When monoclinic ScBr2I [No. 12] (-2.4% biaxial strain in the (001) plane) is calculated with HSE06+D3, the longest distance from I to its first shell of neighbours is 2.863 Å and the strain normal to the (001) plane is 1.203 %.
When trigonal TlMgBiI6 [No. 149] is calculated with MACE-MPA-0 (machine-learned potential), the lowest optical phonon at the zone centre (negative if imaginary) is 19.58 cm⁻¹.
When monoclinic Co2Pt3Pd2 [No. 12] (no spin) is calculated with vdW-DF-C09, the density of states within about 0.4 eV of the Fermi level is 1.954 states/eV per atom.
When tetragonal Mg2GeTe4 [No. 121] is calculated with evGW0@PBEsol, the computed band gap is 2.14 eV.
When tetragonal HfPdAg [No. 107] (-1% uniaxial strain along [110]) is calculated with DFT-r2SCAN, the computed band gap is 0.00 eV.
We ran EAM (force field) on Pd4Ag5 [C2/m] (-0.75% biaxial strain in the (001) plane) and found that its energy relative to the unstrained cell is 0.834 meV/atom and its mean in-plane stress, positive in tension is -1.146 GPa.
We ran r²SCAN+SOC on Ca2RuIrO6 [C2/m] and found that its magnetic moment is 0.22 μB per atom.
When orthorhombic CdGePBi [No. 24] is calculated with PET-OMat-S (machine-learned potential), the volume is 29.1 Å³ per atom.
When orthorhombic SrNa2SiTe4 [No. 23] is calculated with SOGGA, the electron effective mass is 0.35 electron masses.
When hexagonal gadolinium(III) oxide (+0.8% biaxial strain in the (11-20) plane) is calculated with DFT-PBEsol, the strain normal to the (11-20) plane is -0.796 %.
We ran r²SCAN+D3(BJ)-ATM on C2H6Hg [P21/c] (+2.25% shear strain between [001] and [010]) and found that its energy relative to the unstrained cell is 0.138 meV/atom and its shear stress is 0.136 GPa.
We ran DFT-r2SCAN on Mn2Ni3Au3 [Pmmm] and found that its density of states within about 0.2 eV of the Fermi level is 0.514 states/eV per atom, its shear modulus (Hill average) is 65.49 GPa, its Young's modulus (Hill average) is 173.5 GPa, its largest spin moment on one atom is 4.053 μB, its Poisson's ratio (Hill average) is 0.324 and its longitudinal speed of sound in a polycrystal is 4.399 km/s.
We ran r²SCAN+D3(BJ) on HRhS2 [Pmn21] and found that its formation energy is -0.48 eV per atom.
When orthorhombic Ge3Se2S [No. 38] is calculated with DFT-HSE06 (remark: doubtful: it includes the strain energy of another functional's geometry), the formation energy is -0.12 eV per atom.
When monoclinic C2H6Zn [No. 14] (at 2 GPa) is calculated with PBEsol+D3(BJ), the computed smallest direct gap is 4.307 eV.
When tetragonal Cu2As2O2SSe [No. 99] is calculated with r²SCAN+D4, the density of states within about 0.2 eV of the Fermi level is 0.135 states/eV per atom.
We ran DFT-r2SCAN on orthorhombic MnFe [No. 65] (remark: doubtful: it relaxed to a cell whose proportions differ from the given one's by over 8%) and found that its magnetic moment is 1.15 μB per atom.
When triclinic C14H16Sb2S6 [No. 2] (at 4 GPa) is calculated with HSE06+D3(BJ), the computed band gap is 0.97 eV.
We ran DFT-r2SCAN on tetragonal ZrVSb [No. 139] and found that its volume is 19.5 Å³ per atom.
We ran rev-vdW-DF2 on rhombohedral CaSbTe3 [No. 148] and found that its hole mass (harmonic mean over directions) is 0.290 m_e.
We ran DFT-PBEsol on trigonal Ti2CN [No. 156] and found that its volume is 9.7 Å³ per atom.
We ran PET-OMat-S (machine-learned potential) on monoclinic Sc3MoN4 [No. 13] and found that its lowest optical phonon at the zone centre (negative if imaginary) is 38.23 cm⁻¹.
We ran DFT (LDA) on orthorhombic Pb2MgGeS4 [No. 25] and found that its formation energy is -0.74 eV per atom.
When SrMnSb [P4/nmm] (at 4.5 GPa) is calculated with SevenNet-l3i5 (machine-learned potential), the shear modulus (Hill average) is 18.61 GPa, the Young's modulus (Hill average) is 49.05 GPa, the elastic constant C11 is 73.78 GPa, the elastic constant C12 is 21.49 GPa, the elastic constant C13 is 34.43 GPa and the elastic constant C33 is 78.19 GPa.
We ran mBEEF on SrScS2 [R-3m] and found that its computed band gap is 0.00 eV.
When Ba2SrS3 [P-3m1] is calculated with DFT-HSE06, the formation energy is -2.29 eV per atom.
We ran PBEsol+DMFT on KLaFeCl6 [P312] and found that its computed band gap is 2.79 eV.
We ran DFT-PBEsol on orthorhombic CsAu2As [No. 63] and found that its computed band gap is 0.82 eV.
We ran r²SCAN+D3(BJ) on trigonal TiSnTaSe6 [No. 156] and found that its density of states within about 0.2 eV of the Fermi level is 0.324 states/eV per atom.
We ran PET-MAD-S 1.6 (machine-learned potential) on cubic Pd7Hg [No. 225] and found that its lowest optical phonon at the zone centre (negative if imaginary) is 91.84 cm⁻¹.
We ran DFT-PBEsol on orthorhombic NbPd2 [No. 71] (+1% uniaxial strain along [100]) and found that its volume is 15.3 Å³ per atom.
We ran TASK on orthorhombic FeCo2B [No. 62] (+1% biaxial strain in the (100) plane) (remark: doubtful: the run may have ended in a false, metastable or unconverged electronic or spin state) and found that its largest spin moment on one atom is 2.857 μB.